C-decorated Σ11(113) Cu GB (interstitial positions 1 and 3 occupied)
functional: PET-MAD (a learned potential)
segregation energy per defect: -0.425 eV
GB energy: -0.942 J/m2
grain-boundary free volume: 1.28 Å

a Σ17(410) grain boundary in Cu with S in hole 1 and its roomy atom taken out and its tight atom taken out
functional: PET-MAD (a learned potential)
segregation energy per defect: -0.705 eV
grain-boundary free volume: 1.25 Å

Rh Σ19(331) GB with P substituting for Rh at the compressed site
functional: PET-MAD (a learned potential)
segregation energy per defect: -0.633 eV
grain-boundary free volume: 1.08 Å

Ru (10-15) grain boundary (structure 2) with substitutional S at both the loose site and the tight site
functional: PET-MAD (a learned potential)
segregation energy per defect: -1.26 eV
GB energy: 0.495 J/m2
grain-boundary free volume: 1.02 Å

Cu Σ9(221) GB with two C interstitials (sites 1 and 3) plus substitutional C (large-volume site) and S (small-volume site)
functional: PET-MAD (a learned potential)
segregation energy per defect: -0.57 eV
GB energy: -1.03 J/m2
grain-boundary free volume: 2.26 Å

a (10-11) grain boundary in Ru with O in hole 3 and O for its tight atom, in a 2-fold cell
functional: PET-MAD (a learned potential)
segregation energy per defect: -0.797 eV
GB energy: -0.569 J/m2
grain-boundary free volume: 0.678 Å

Σ13(134) Mo grain boundary with C at interstitial site 3
functional: PET-MAD (a learned potential)
segregation energy per defect: -1.56 eV
grain-boundary free volume: 0.210 Å

Σ17(530) tungsten grain boundary with fluorine in interstice 1, sulfur in interstice 3 and the host atom at the small-volume site removed
functional: r²SCAN (VASP, on a learned potential's structure, mesh ang: 32)
segregation energy per defect: -3.18 eV
GB energy: -0.51 J/m2

a Σ5(310) grain boundary in Cu with O in hole 1 and O in hole 2 and O in hole 3
functional: LDA (VASP, on a learned potential's structure)
segregation energy per defect: -1.25 eV
GB energy: -2.02 J/m2

Ru (31-40) GB with one vacancy at the open site and one at the compressed site
functional: PET-MAD (a learned potential)
segregation energy per defect: -0.796 eV
GB energy: 2.67 J/m2
grain-boundary free volume: 0.583 Å

S-decorated Mo Σ9(114) grain boundary (GB variant 2, interstitial site 2)
functional: r²SCAN (our DFT code, relaxing)
segregation energy per defect: -2.92 eV
grain-boundary free volume: 0.690 Å
RA product: 1.333 fΩ m²

Σ13(320) boundary of Rh with N segregated to the compact substitutional site
functional: LDA (VASP, on a learned potential's structure)
segregation energy per defect: 0.305 eV
GB energy: 1.99 J/m2

2-fold supercell of the Σ19(331) copper grain boundary with its compressed site vacant
functional: PET-MAD (a learned potential)
segregation energy per defect: -0.809 eV
grain-boundary free volume: 0.328 Å

Mo Σ5(310) GB with two C interstitials (sites 1 and 3) and substitutional O (compressed site)
functional: PET-MAD (a learned potential)
segregation energy per defect: -1.90 eV
grain-boundary free volume: 1.45 Å

Σ11(113) GB in Cu with interstitial S (site 2) and substitutional O (compressed site) in a 2× supercell
functional: PET-MAD (a learned potential)
segregation energy per defect: -0.258 eV
grain-boundary free volume: 1.26 Å

a (10-11) grain boundary in Ru with C in hole 2
functional: PET-MAD (a learned potential)
segregation energy per defect: -0.602 eV
grain-boundary free volume: 0.443 Å

Ru (20-21) GB with O_i (site 1) + C_i (site 3) + O_Ru (loose site)
functional: PET-MAD (a learned potential, grain ang: 16, relaxed ang: 12)
segregation energy per defect: -1.17 eV
grain-boundary free volume: 1.13 Å

(20-23) GB in ruthenium decorated with C in void 2, S in void 3 and another S in place of the tightly packed Ru atom
functional: PET-MAD (a learned potential)
segregation energy per defect: -0.588 eV
grain-boundary free volume: 1.17 Å

a Σ7(123) grain boundary in Co, second form, with P in hole 1 and B in hole 2 and B in hole 3
functional: r2SCAN
segregation energy per defect: -1.44 eV
GB energy: -1.45 J/m2
grain-boundary free volume: 0.822 Å

Σ13(320) boundary in rhodium with sulfur occupying interstice 1 and with silicon and phosphorus replacing the host atoms at the loose and tight sites respectively
functional: r2SCAN
segregation energy per defect: -1.17 eV
GB energy: -0.601 J/m2
grain-boundary free volume: 1.75 Å

Σ11(113) boundary in Ir with one N interstitial (site 1) per 2-fold supercell
functional: r²SCAN (VASP, on a learned potential's structure, coarse mesh)
segregation energy per defect: 0.311 eV
GB energy: 0.83 J/m2

a Σ7(123) grain boundary in Mo with O in hole 2
functional: PET-MAD (a learned potential)
segregation energy per defect: -2.65 eV
GB energy: -0.543 J/m2
grain-boundary free volume: 0.409 Å

(21-30) grain boundary in ruthenium with host atoms replaced by oxygen at the open site and sulfur at the compact site
functional: PET-MAD (a learned potential)
segregation energy per defect: -0.961 eV
GB energy: 0.498 J/m2
grain-boundary free volume: 1.04 Å

Σ5(210) boundary in rhodium with P occupying interstice 1 and Si replacing the tightly packed host atom
functional: PET-MAD (a learned potential)
segregation energy per defect: -1.43 eV
GB energy: -1.47 J/m2
grain-boundary free volume: 1.58 Å